First-principles data

[HSE06 (partly with r²SCAN force constants) + T-matrix and Boltzmann transport] beta-Si3N4, Sb replacing Si, charge -1, Sb relaxed off the site, like an interstitial beside a vacancy, no free-carrier scattering, 1e20 defects/cm³, averaged over directions (remark: the same calculation in r2SCAN missed its lab check on dopants that give free carriers; the defect's scattering is probably a little low; this method makes the pure crystal's conductivity far too high): added thermal resistivity at 300 K = 11 m K/kW
[HSE06-D3(BJ)//r²SCAN+rVV10] Si(111), with one H on each top Si atom, etch step (*Si)SiF3 + HCl(g) → *SiH + SiClF3(g) (HCl breaking the last Si-Si back bond; once the site has reacted with 2 HF), 1.15 nm² cell (remark: not checked against measurements): adsorption energy before reaction (negative if bound) = -0.23 eV, reaction energy (from the separated reactants to the separated products, at the best site found) = -1.06 eV
[LDA on r²SCAN+rVV10 geometries] a free-standing (101) film of 6 cation layers cut from tetragonal (P42/nmc) HfO2, indexed on a 3.6 × 3.6 × 5.2 Å cell, 1×2 cell, bare, doped with 1 Si for Hf per 89 Å² cell, dopants in the outermost cation layer (remark: not checked against measurements; the doped film is only metastable): solution energy (taking up α-cristobalite and giving off monoclinic HfO2) = 0.920 eV per Si, change on doping in the vacuum-level step (face near the dopants minus far face) = 0.56 eV
[harmonic transition-state theory on RPBE//rev-vdW-DF2] the reaction SiH2SiH2* → 2 SiH2* on Si-terminated CoSi2(111) (remark: a bond is so stretched that an adsorbate may be little more than its pieces; no saddle was found on the path): log10 of the forward rate constant in s⁻¹ (200 °C) = 12.9, log10 of the forward rate constant in s⁻¹ (300 °C) = 13.0, log10 of the forward rate constant in s⁻¹ (400 °C) = 13.1
[DFT-LDA] rutile TiO2 with 2 Al for Ti and 1 O vacancy in 16 formula units, lowest arrangement found, (001) film clamped to the lattice of RuO2, space group Fmm2, the ideal rutile cell's axes a ≤ b (remark: the same calculation in r2SCAN+rVV10 missed its lab check; the rutile cell can't hold a distortion that may lower it; functionals disagree on whether it's polar; the cell is polar, so this may be a frozen ferroelectric's response; r2SCAN+rVV10 missed a lab check of how strain shifts anatase's soft mode; undoped rutile TiO2 comes out much too soft): soft-mode frequency along a = 90 cm-1, soft-mode frequency along b = 90 cm-1, soft-mode frequency along c = 63 cm-1, soft-mode share of the ionic permittivity along a = 0.22, soft-mode share of the ionic permittivity along b = 0.22, soft-mode share of the ionic permittivity along c = 0.36
[HSE06-D3(BJ) on r²SCAN+rVV10 geometries] 3-layer stack of BN in Ab Bc Cb stacking, sites lettered from the bottom, anions in capitals (remark: not checked against measurements): electrostatic potential step (vacuum above minus below) = 112.9 mV, out-of-plane 2D polarization (positive upward) = 1.000 pC/m
[ωB97M-V/SMD//B3LYP-D4] aqueous cleavage of the Ge-Si bond of Ge(OSiH3)(SiH3)2-SiH3 (a cluster model of SiGe under its native oxide) by F⁻, 3 further explicit waters, etchant at 1 mol/L, associative path (remark: this method missed its lab check): Gibbs energy of the reactant complex relative to the separated reactants (25 °C) = 11.4 kJ/mol, Gibbs energy of the first intermediate relative to the separated reactants (adduct, 25 °C) = 20.2 kJ/mol, Gibbs energy of the second intermediate relative to the separated reactants (with the bond broken and a new group on the center, 25 °C) = 139.5 kJ/mol, Gibbs energy of the third transition state relative to the separated reactants (H transfer, 25 °C) = 144.8 kJ/mol, Gibbs energy of the product complex relative to the separated reactants (25 °C) = 5.7 kJ/mol
[transition-state theory on optB88-vdW//r²SCAN+rVV10] bare ruthenium(0001), reaction Hf(NMe2)4 → C8H23HfN4* + H* (by C-H scission; Hf(NMe2)4 = tetrakis(dimethylamido)hafnium) at a full inhibitor layer of butanethiol (bound by BuSH → C4H9S* + ½ H2; 5.7 per nm²), less one molecule per cell,, 1.57 nm² cell, gas at 10 Pa (remark: not checked against measurements; a product has no bond to the surface, and might desorb; an unconfirmed saddle; with estimated vibrations): log10 of the reverse rate constant in s⁻¹ (250 °C) = 3.5
[optB88-vdW//r²SCAN+rVV10] amorphous SiO2 surface with an OH density of 4.1 nm⁻², reaction O-H* + Hf(NO3)4 → O-Hf(NO3)3* + HNO3 at a full inhibitor layer of (dimethylamino)trimethylsilane (bound by SiMe3(NMe2) + H* → SiC3H9* + C2H7N; 2.8 per nm²), 1.45 nm² cell (remark: not checked against measurements; one patch of a glass that a learned potential made; the slab has a lower form): transition-state energy (relative to the separated reactants) = 1.35 eV, activation barrier (from the adsorbed state) = 2.27 eV, shift of the transition-state energy by the inhibitor (inhibited less uninhibited surface, each at its best site) = 1.86 eV, reaction energy (from the separated reactants to the adsorbed products) = 1.16 eV, reaction energy (from the separated reactants to the separated products) = 1.28 eV
[r²SCAN] wurtzite GaN with Mg on 8.33% of the cation sites and Hf on 8.33% of the cation sites, (0001) film at +2% biaxial strain, one quasi-random Ga40Mg4Hf4N48 cell, single domain (remark: not checked against measurements): elastic constant C11 = 292 GPa, elastic constant C12 = 106 GPa, elastic constant C13 = 95 GPa, elastic constant C33 = 284 GPa, elastic constant C44 = 92 GPa
[rev-vdW-DF2//r²SCAN+rVV10] bare tungsten(110), reaction SiH3(NiPr2) → SiH2(NiPr2)* + H* (SiH3(NiPr2) = (diisopropylamino)silane) at a full inhibitor layer of (dimethylamino)trimethylsilane (bound by SiMe3(NMe2) → SiC5H14N* + ½ H2; 2.0 per nm²), less one molecule per cell,, 1.48 nm² cell (remark: not checked against measurements): transition-state energy (relative to the separated reactants) = -3.11 eV, activation barrier (from the adsorbed state) = 0.03 eV, reaction energy (from the separated reactants to the adsorbed products) = -3.49 eV
[r²SCAN ΔSCF] amorphous HfO2 sandwiched between TiN(001) electrodes with 5.2 additional O atoms/nm², Hf atom (bonded to 6 O at 1.96 to 2.20 Å and 1 N at 2.57 Å; 2.1 Å from the defect's centre; 2.5 Å into the amorphous HfO2 from the electrode's outer plane) at an O vacancy (2.1 Å into the amorphous HfO2 from the electrode's outer plane) in a stack (remark: atoms' shifts narrowly missed their lab check; one small model of the interface; the stack has a lower, rebuilt form; includes a wider rearrangement of the stack; atoms move off their sites; the frozen core made Hf's shifts 21% too large in test molecules): core-level Hf 4f binding-energy shift (relative to the same atom without the defect) = -0.23 eV
[transition-state theory with Eckart tunneling on r²SCAN-D4//ωB97X-D3(BJ)] gas-phase abstraction Sc(MeCp)3 + H → Sc(cyclo[C(CH2)CHCHCHCH])(MeCp)2 + H2 (remark: not checked against measurements): log10 of the rate constant in cm³ molecule⁻¹ s⁻¹ (100 °C, high-pressure limit) = -10.2, log10 of the rate constant in cm³ molecule⁻¹ s⁻¹ (200 °C, high-pressure limit) = -10.4, log10 of the rate constant in cm³ molecule⁻¹ s⁻¹ (300 °C, high-pressure limit) = -10.4, log10 of the rate constant in cm³ molecule⁻¹ s⁻¹ (400 °C, high-pressure limit) = -10.4
[transition-state theory on ωB97M-V//PBE0-D3(BJ)] the gas-phase reaction RuF3 + NH3 → RuF2(NH2) + HF (remark: not checked against measurements; the saddle lies below the separated products; unsure, as CCSD(T) disagrees; a ground state's spin is unsure; the reactants first form a complex; the products need a change of spin; the barrier from the reactants' complex may be much higher): log10 of the rate per molecule in s⁻¹ under 100 Pa of the co-reactant (300 °C) = 6.2, log10 of the rate per molecule in s⁻¹ under 100 Pa of the co-reactant (400 °C) = 5.6
[r²SCAN] Mg substituting for Si at the (011) twin boundary in C54 TiSi2, 0.88 solute atoms per nm², with a the shortest axis and c the longest (remark: not checked against measurements; the solute's site lies off the boundary plane): segregation energy from the same sort of site in bulk TiSi2 (negative if bound) (most stable site) = 0.02 eV
[r²SCAN] InGaZnO4 (amorphous, quench rate = 3 K/ps), O atom (neighbours Ga at 1.83 Å (which has 4 O), Zn at 1.89 Å (4 O), Ga at 2.00 Å (4 O), In at 2.65 Å (6 O); 2.06 Å from the defect) at an O vacancy (charge +2; the missing O was bonded to 2 Ga and 1 Zn; nearest metals Ga at 1.9 Å, Zn at 1.9 Å, Ga at 2.0 Å, Zn at 3.2 Å and Zn at 3.3 Å) (remark: not checked against measurements; a learned potential made the glass; without the cell's charged background, about 0.2 eV higher per unit of positive charge; with the core hole its sign may differ): initial-state O 1s binding-energy shift (relative to its element's mean in the defect-free film) = 0.47 eV, initial-state O 1s binding-energy shift (relative to the same atom without the defect) = 0.60 eV
[HSE06 on r²SCAN geometries] amorphous In-Ga-O with In:Ga = 3:1, In atom (bonded to 5 O; 2.62 Å from the defect) at interstitial H (charge -1; as a hydroxyl; nearest metals In at 2.6 Å, In at 2.6 Å, In at 2.6 Å, In at 2.8 Å and In at 3.1 Å) (remark: such values missed their lab check, which had only other elements; a learned potential made the glass; it may ionize in a larger cell; metals trap two of the electrons, and in HSE06 such forms are almost never as stable as charge +1; includes a lasting rearrangement of the glass; the sign means little, as η is near 1): quadrupole coupling C_Q of ¹¹⁵In = 108 MHz
[r²SCAN] PtAl2 (Fm-3m, no. 225), fluorite-type structure: lattice constant a = 5.899 Å [measured: a = 5.922 Å (cubic)]
[r²SCAN+rVV10] a free-standing (001) film of 3 cation layers cut from polar orthorhombic (Pca21) Hf0.5Zr0.5O2, polar axis c, Hf and Zr in alternate planes, with 1 × (OH⁻ added on the positive face and H⁺ added on the negative face) per 26 Å² cell (remark: not checked against measurements): surface stress along the cell's 5.04 Å edge (positive if tensile) = 1.74 N/m, surface stress perpendicular to the cell's 5.04 Å edge (positive if tensile) = -0.63 N/m, magnitude of the shear surface stress along the cell's 5.04 Å edge = 1.61 N/m
[detailed balance with unit sticking on optB88-vdW//rev-vdW-DF2] MoHCp(CO)3 adsorbed on Mo(110) (remark: the same calculation in rev-vdW-DF2 missed its lab check on binding energies; some starts fell apart, so it may be short-lived): log10 of the desorption rate constant in s⁻¹ (200 °C) = -35.4, log10 of the desorption rate constant in s⁻¹ (300 °C) = -25.6, log10 of the desorption rate constant in s⁻¹ (400 °C) = -18.8
[rev-vdW-DF2] ZrSi2 (Cmcm, no. 63), (110) face, outer planes as cut: Si/Si/Si/Zr at depths of 0.0/0.4/1.1/1.6 Å, axes: 3.7 × 14.8 × 3.7 Å (remark: not checked against measurements): work function = 5.06 eV [measured: ZrSi2 (Cmcm): work function 4.1 eV]
[ωB97M-V//ωB97X-D3(BJ)] gas-phase dissociative ionization e⁻ + SbEtCl2 → SbCl2⁺ + C2H5 + 2 e⁻ (remark: not checked against measurements): thermochemical threshold energy at 0 K = 10.73 eV
[harmonic transition-state theory on rev-vdW-DF2] elementary step CHCHO* + * → C2H2* + O* on Co(0001) (remark: this method missed its lab check on barriers): log10 of the forward rate constant in s⁻¹ (200 °C) = 6.3, log10 of the forward rate constant in s⁻¹ (300 °C) = 7.5, log10 of the forward rate constant in s⁻¹ (400 °C) = 8.3, log10 of the backward rate constant in s⁻¹ (300 °C, per site at unit coverages) = -1.7
[ωB97M-V//PBE0-D3(BJ)] the gas-phase reaction TiCp2(OiPr)2 → TiCp2H(OiPr) + Me2CO (remark: not checked against measurements): reaction enthalpy at 298 K = 116.4 kJ/mol, Gibbs energy of reaction at 298 K and 1 bar = 56 kJ/mol, Gibbs energy of reaction at 500 K and 1 bar = 15 kJ/mol, Gibbs energy of reaction at 700 K and 1 bar = -26 kJ/mol
[HSE] an O vacancy holding two H in amorphous In-Ga-Zn oxide (In:Ga:Zn = 1:4:1), 8 sampled sites that can trap electrons, Fermi level at the conduction band minimum (remark: a learned potential made the glass; not checked against measurements): share of sites whose stable charge is +2 = 62 %, share of sites whose stable charge is 0 = 38 %
[r²SCAN + Boltzmann transport with electron-phonon scattering] full-Heusler LiIrGa2 (remark: this method missed its lab check on Hall coefficients for a constant mean free path): ordinary weak-field Hall coefficient at 295 K (negative if electron-like) = 1.26 ×10⁻¹⁰ m³/C, phonon-limited Hall mobility at 295 K = 7.2 cm²/(V s)
[RPBE//rev-vdW-DF2] the reaction SiI2(CH3)2* → SiI(CH3)2* + I* on Cu(111) (remark: not checked against measurements; an adsorbate has partly split): reaction energy (each species adsorbed separately) = -0.89 eV
[LC-ωPBE-D3(BJ)/SMD//B3LYP-D4] Hf–O scission reaction between HF and a water-solvated hafnium silicate cluster (Hf(OH)3-OSi(OH)3), 3 further explicit waters, etchant at 1 mol/L, a path on which the metal first binds the new group (remark: this method missed its lab check; includes the metal's uptake of water; the metal may hold too few waters; forms with a further bridge, which can be much lower, were left out): Gibbs energy of the product complex relative to the separated reactants (25 °C) = -65.1 kJ/mol
[rev-vdW-DF2] Br in place of one Si atom 4.5 Å below the Si-terminated hexagonal MoSi2(10-11) surface (remark: this method missed its lab check on pure metals): substitution energy (Br taken from gaseous HBr minus ½ H2, Si returned to solid Si) = 4.05 eV
[scalar-relativistic LDA] isolated He⁰–Ga⁰ atom pair, lowest electronic state found, relative to the separate atoms (remark: not checked against measurements): interaction energy (0.7 Å apart) = 51.24 eV, interaction energy (0.8 Å apart) = 31.43 eV, interaction energy (0.9 Å apart) = 19.52 eV, interaction energy (1 Å apart) = 12.33 eV, interaction energy (1.1 Å apart) = 7.943 eV, interaction energy (1.2 Å apart) = 5.220 eV
[PBE0-D3(BJ)//ωB97X-D3(BJ)] gaseous c-C4F7, name: heptafluorocyclobutyl radical: adiabatic ionization energy = 10.20 eV
[RPBE on r²SCAN geometries] Na on Ta's site in amorphous Ta75Si25, mean over sites (remark: not checked against measurements; a learned potential made the glass): substitution energy (against bulk Na and bulk Ta) = 3.09 eV